First-principles data

With LAK on r2SCAN geometries, we obtain for an In atom (bonded to 6 O; 3.81 Å from the defect) at an O vacancy (charge +2; the missing O was bonded to 2 In and 1 Zn; nearest metals Zn at 1.9 Å, In at 2.2 Å, In at 2.3 Å, In at 3.2 Å and In at 3.5 Å) in amorphous InGaZnO_x (In/Ga/Zn molar ratio 10/1/1) (remark: such values missed their lab check, which had only other elements; a learned potential made the glass) a ¹¹⁵In quadrupole coupling C_Q (eQV_zz/h) of 197 MHz.
With HSE06 on r2SCAN geometries, we obtain for an In atom (bonded to 5 O; 3.97 Å from the defect) at an O vacancy with one H 2.8 Å away (charge -1; as H on metal; the missing O was bonded to 3 In and 1 Ga; the metals nearest to the vacant site are Ga at 1.4 Å, In at 2.0 Å, In at 2.5 Å, In at 3.6 Å and Ga at 3.9 Å) in amorphous InGaZnO_x (In/Ga/Zn molar ratio 3/1/1) (remark: such values missed their lab check, which had only other elements; a learned potential made the glass; metals trap two of the electrons, and in HSE06 such forms are almost never as stable as charge +1) a ¹¹⁵In quadrupole coupling C_Q (eQV_zz/h) of 161 MHz.
With LAK on r2SCAN geometries, we obtain for an In atom (bonded to 6 O at 2.06 to 2.47 Å) in amorphous ternary oxide containing indium and gallium in a mole ratio of 2 to 1 (no defects, quench #3) (remark: such values missed their lab check, which had only other elements; a learned potential made the glass; the sign means little, as η is near 1) a ¹¹⁵In quadrupole coupling C_Q (eQV_zz/h) of 255 MHz.
With LAK on r2SCAN geometries, we obtain for an In atom (bonded to 5 O; 2.68 Å from the defect) at interstitial H (charge -1; as H on metal; nearest metals In at 1.9 Å, In at 1.9 Å, Zn at 2.3 Å, In at 2.7 Å and Ga at 3.3 Å) in amorphous In-Ga-Zn oxide (In:Ga:Zn = 3:2:1) (remark: such values missed their lab check, which had only other elements; a learned potential made the glass; usually not the lowest form at this charge) a ¹¹⁵In quadrupole coupling C_Q (eQV_zz/h) of 209 MHz.
Calculations on an In atom (bonded to 5 O; to 6 O without the defect; 2.46 Å from the defect) at an O vacancy (charge 0; the missing O was bonded to 2 In and 1 Ga; nearest metals Ga at 1.6 Å, In at 1.8 Å, In at 2.5 Å, In at 3.3 Å and In at 3.5 Å) in amorphous InGaZnO_x (In/Ga/Zn molar ratio 4/1/1) with LAK on r2SCAN geometries (remark: such values missed their lab check, which had only other elements; a learned potential made the glass) yield a ¹¹⁵In quadrupole coupling C_Q (eQV_zz/h) of 312 MHz.
With r2SCAN, we obtain for an In atom (bonded to 5 O; 2.60 Å from the defect) at two interstitial H from a split H2 (charge 0; as one H on metal and a hydroxyl; the metals nearest to either H are Zn at 1.6 Å, Zn at 2.5 Å, In at 2.6 Å, In at 2.6 Å and In at 2.8 Å) in amorphous InGaZnO_x (In/Ga/Zn molar ratio 1/1/2) (remark: such values missed their lab check, which had only other elements; a learned potential made the glass) a ¹¹⁵In quadrupole coupling C_Q (eQV_zz/h) of -123 MHz and an asymmetry parameter of the nuclear quadrupole interaction of 0.79.
With r2SCAN, we obtain for an In atom (bonded to 5 O and 1 H; to 6 O without the defect; 2.30 Å from the defect) at interstitial H (charge -1; as H on metal; nearest metals In at 1.8 Å, In at 2.1 Å, In at 2.3 Å, In at 2.8 Å and In at 3.5 Å) in amorphous ternary oxide containing indium and gallium in a mole ratio of 3 to 1 (remark: such values missed their lab check, which had only other elements; a learned potential made the glass; usually not the lowest form at this charge) a ¹¹⁵In quadrupole coupling C_Q (eQV_zz/h) of 166 MHz and an asymmetry parameter of the nuclear quadrupole interaction of 0.22.
With HSE06 on r2SCAN geometries, we obtain for an In atom (bonded to 5 O; to 6 O without the defect; 2.17 Å from the defect) at an O vacancy with one H 3.5 Å away (charge -1; as H on metal; the missing O was bonded to 3 In and 1 Ga; the metals nearest to the vacant site are In at 1.6 Å, In at 1.8 Å, In at 2.2 Å, Zn at 3.5 Å and Ga at 3.6 Å) in InGaZnO$_4$ in the amorphous phase (remark: such values missed their lab check, which had only other elements; a learned potential made the glass; metals trap two of the electrons, and in HSE06 such forms are almost never as stable as charge +1) a ¹¹⁵In quadrupole coupling C_Q (eQV_zz/h) of -166 MHz.